Simulation summary

rev-vdW-DF2 predicts that *CHC → *C2 + *H on the Al/Ni-terminated NiAl(110) facet has a C-H separation at the saddle point for the dissociating bond of 1.44 angstrom, an absolute value of the transition-state imaginary frequency, frozen slab of 863 cm-1, a net atomic Bader charges summed over the adsorbate in the transition state of -1.68 e and a ZPE correction to Ea,fwd of -0.14 eV.

r2SCAN+rVV10//rev-vdW-DF2 predicts that the reaction Mo(CH2CHCH2)Cp(CO)2* + H* → MoCp(CO)2* + CH3CHCH2* on Mo(110) (remark: the same calculation in rev-vdW-DF2 missed its lab check; only an estimate, as no saddle converged) has an Ea relative to separately adsorbed reactants of 1.74 eV.

r²SCAN gives Al-doped 4H-SiC (P6₃mc, 1.0×10²¹ cm⁻³, 2.08% of Si sites substituted) (periodic array of neutral dopants, site beside 4 C (hexagonal), at the undoped r2SCAN lattice, site symmetry 3m) (remark: not checked against measurements; another form is close in energy, and other methods may prefer it) a relative change in lattice parameter c on relaxing the cell of 0.145 %, a linear strain transverse to c on releasing the cell constraint of 0.104 %, a linear lattice dilation per unit dopant density of 1.17 Å^3 and a theoretical strain-induced band-gap shift (dopant lattice strain only) of -0.002 eV.

ωB97X-D3(BJ) gives gaseous IrH2F (name: fluorodihydridoiridium) an Ir–H distance (center to ligand) of 1.534 angstrom, an Ir–F interatomic distance of 1.864 angstrom, a F–Ir–H interatomic angle of 106 ° and an angle H-Ir-H of 87 °.